{"formula": "orthorhombic CuInSSe", "sg": "I212121", "case": "(001) in-plane biaxial strain of -4.5%", "xc": "MACE-MPA-0 (machine-learned potential)", "energy relative to the unstrained cell [meV/atom]": 17.95, "mean in-plane stress, positive in tension [GPa]": -2.770}
{"formula": "K2Sn2Se5", "sg": "C2/c", "case": "-1% biaxial strain in the (010) plane", "xc": "PET-OMat-S (machine-learned potential)", "energy relative to the unstrained cell [meV/atom]": 0.761, "mean in-plane stress, positive in tension [GPa]": -0.393}
{"formula": "orthorhombic KLaRu2O6", "sg": "Amm2", "case": "(001) in-plane biaxial strain of +3%", "xc": "r2SCAN+rVV10", "energy relative to the unstrained cell [meV/atom]": 23.60, "mean in-plane stress, positive in tension [GPa]": 10.10}
{"formula": "orthorhombic ordered Hf0.75Zr0.25O2", "sg": "Amm2", "case": "[001] axis strained uniaxially by +2%", "xc": "MACE-MPA-0 (machine-learned potential)", "energy relative to the unstrained cell [meV/atom]": 3.404, "uniaxial stress, positive in tension [GPa]": 4.618}
{"formula": "YCrO4", "sg": "I41/a", "case": "+2% biaxial strain in the (001) plane", "xc": "PET-OMat-S (machine-learned potential)", "energy relative to the unstrained cell [meV/atom]": 7.629, "mean in-plane stress, positive in tension [GPa]": 4.828}
{"formula": "tetragonal Hf2GeSiO8", "sg": "I-4", "case": "(110) in-plane biaxial strain of +1.2%", "xc": "DFT-PBEsol", "energy relative to the unstrained cell [meV/atom]": 3.227, "mean in-plane stress, positive in tension [GPa]": 4.652}
{"formula": "tetragonal NbP", "sg": "I41md", "case": "-3% biaxial strain parallel to (001), zero out-of-plane strain", "xc": "DFT-PBE", "energy relative to the unstrained cell [meV/atom]": 47.68, "mean in-plane stress, positive in tension [GPa]": -16.55}
{"formula": "rhombohedral Si2CGe", "sg": "R3m", "case": "+1.5% [11-20] uniaxial strain, lateral dimensions fixed", "xc": "PET-OMat-S (machine-learned potential)", "energy relative to the unstrained cell [meV/atom]": 1.634, "uniaxial stress, positive in tension [GPa]": 2.181}
{"formula": "CuNbO3", "sg": "R-3c", "case": "-3% uniaxial strain along [11-20]", "xc": "DFT-PBE", "energy relative to the unstrained cell [meV/atom]": 3.762, "uniaxial stress, positive in tension [GPa]": -3.506}
{"formula": "ScAlO3", "sg": "C2/m", "case": "-2% uniaxial strain along [010]", "xc": "rigid-ion Morse (force field)", "energy relative to the unstrained cell [meV/atom]": 3.536, "uniaxial stress, positive in tension [GPa]": -5.533}
{"formula": "orthorhombic HfZrTi2Se8", "sg": "Pmm2", "case": "+2% biaxial strain parallel to (001), zero out-of-plane strain", "xc": "CHGNet 0.3.0 (machine-learned potential)", "energy relative to the unstrained cell [meV/atom]": 6.598, "mean in-plane stress, positive in tension [GPa]": 2.070}
{"formula": "trigonal CdAl2HfO6", "sg": "P-3m1", "case": "(0001) in-plane biaxial strain of +1.5%", "xc": "DFT-PBE", "energy relative to the unstrained cell [meV/atom]": 3.073, "mean in-plane stress, positive in tension [GPa]": 3.008}
{"formula": "orthorhombic ordered Sn0.5Ge0.5O2", "sg": "Cmmm", "case": "+2.25% [100]/[001] shear strain", "xc": "RPBE", "energy relative to the unstrained cell [meV/atom]": 2.339, "shear stress [GPa]": 2.916}
{"formula": "h-BN", "sg": "P63/mmc", "case": "+1.5% [1-100] uniaxial strain, lateral dimensions fixed", "xc": "rVV10", "energy relative to the unstrained cell [meV/atom]": 5.332, "uniaxial stress, positive in tension [GPa]": 12.46}
{"formula": "rhombohedral Fe4Co", "sg": "R-3m", "case": "(0001) in-plane biaxial strain of -2.4%", "xc": "PET-MAD-S 1.6 (machine-learned potential)", "energy relative to the unstrained cell [meV/atom]": 23.83, "mean in-plane stress, positive in tension [GPa]": -17.35}
{"formula": "TiSiC2", "sg": "P63mc", "case": "+2% biaxial strain in the (0001) plane, other dimensions held", "xc": "PET-OMAD-S (machine-learned potential)", "energy relative to the unstrained cell [meV/atom]": 11.92, "mean in-plane stress, positive in tension [GPa]": 7.801}
{"formula": "double perovskite LiSr2ReO6", "sg": "Fm-3m", "case": "+3% [111] uniaxial strain, lateral dimensions fixed", "xc": "DFT-r2SCAN", "energy relative to the unstrained cell [meV/atom]": 6.455, "uniaxial stress, positive in tension [GPa]": 5.485}
{"formula": "Zr3Se2S4", "sg": "P-1", "case": "-0.5% biaxial strain in the (001) plane", "xc": "CHGNet 0.3.0+D3(BJ) (machine-learned potential)", "energy relative to the unstrained cell [meV/atom]": 0.281, "mean in-plane stress, positive in tension [GPa]": -0.412}
{"formula": "α-rhombohedral B", "case": "[1-100] axis strained uniaxially by +0.75%", "xc": "DFT-r2SCAN", "energy relative to the unstrained cell [meV/atom]": 0.507, "uniaxial stress, positive in tension [GPa]": 3.176}
{"formula": "hexagonal ordered Ta0.5Nb0.5C", "sg": "P-6m2", "case": "(10-10) in-plane biaxial strain of +0.75%", "xc": "PET-OMat-S (machine-learned potential)", "energy relative to the unstrained cell [meV/atom]": 2.046, "mean in-plane stress, positive in tension [GPa]": 3.895}
{"formula": "trigonal Sn3S5Se", "sg": "P3m1", "case": "-2.25% biaxial strain parallel to (0001), zero out-of-plane strain", "xc": "PET-OMat-S+D3(BJ) (machine-learned potential)", "energy relative to the unstrained cell [meV/atom]": 11.91, "mean in-plane stress, positive in tension [GPa]": -3.877}
{"formula": "monoclinic Zn2As2O7", "sg": "C2/m", "case": "+2.4% biaxial strain parallel to (010), zero out-of-plane strain", "xc": "MACE-MPA-0 (machine-learned potential)", "energy relative to the unstrained cell [meV/atom]": 10.39, "mean in-plane stress, positive in tension [GPa]": 5.207}
{"formula": "monoclinic V2CrTa3C6", "sg": "C2/m", "case": "(100) in-plane biaxial strain of +1.6%", "xc": "PET-OMat-S (machine-learned potential)", "energy relative to the unstrained cell [meV/atom]": 8.427, "mean in-plane stress, positive in tension [GPa]": 8.109}
{"formula": "SnSSe", "case": "nanosheet, biaxial strain ε∥ = +1.5%", "xc": "DFT-PBE", "energy relative to the unstrained cell [meV/atom]": 4.301, "mean in-plane stress, positive in tension [N/m]": 1.103}
{"formula": "monoclinic TiMoCN", "sg": "Cm", "case": "(001) in-plane biaxial strain of -1.2%", "xc": "SevenNet-0 (machine-learned potential)", "energy relative to the unstrained cell [meV/atom]": 3.389, "mean in-plane stress, positive in tension [GPa]": -4.172}
{"formula": "trigonal Al2InGa3As6", "sg": "P31m", "case": "+1.6% biaxial strain parallel to (0001), zero out-of-plane strain", "xc": "MACE-MPA-0 (machine-learned potential)", "energy relative to the unstrained cell [meV/atom]": 5.874, "mean in-plane stress, positive in tension [GPa]": 2.292}
{"formula": "B1 NaBr", "case": "(111) in-plane biaxial strain of -1.5%", "xc": "r2SCAN+D3(BJ)", "energy relative to the unstrained cell [meV/atom]": 1.528, "mean in-plane stress, positive in tension [GPa]": -0.656}
{"formula": "WTiV2Si4", "sg": "Pmm2", "case": "-1.5% biaxial strain in the (100) plane", "xc": "MACE-MPA-0 (machine-learned potential)", "energy relative to the unstrained cell [meV/atom]": 2.717, "mean in-plane stress, positive in tension [GPa]": -0.694}
{"formula": "orthorhombic Li2AgSb", "sg": "Cmcm", "case": "(001) in-plane biaxial strain of +0.8%", "xc": "DFT (LDA)", "energy relative to the unstrained cell [meV/atom]": 0.544, "mean in-plane stress, positive in tension [GPa]": 0.570}
{"formula": "trigonal Na2AgI3", "sg": "P-3m1", "case": "(0001) in-plane biaxial strain of -0.8%", "xc": "DFT-PBEsol", "energy relative to the unstrained cell [meV/atom]": 0.526, "mean in-plane stress, positive in tension [GPa]": -0.292}
{"formula": "monoclinic AuCu2Sn3", "sg": "Cm", "case": "+1.5% biaxial strain parallel to (001), zero out-of-plane strain", "xc": "MACE-MPA-0 (machine-learned potential)", "energy relative to the unstrained cell [meV/atom]": 4.243, "mean in-plane stress, positive in tension [GPa]": 2.063}
{"formula": "cubic Sr2TiSnO6", "sg": "Fm-3m", "case": "(001) in-plane biaxial strain of +1%", "xc": "rigid-ion Morse (force field)", "energy relative to the unstrained cell [meV/atom]": 2.174, "mean in-plane stress, positive in tension [GPa]": 2.685}